We ran SevenNet-l3i5+D3(BJ) (machine-learned potential) on CdSnO3 (R32) and found that its formation energy per atom is -1.47 eV/atom.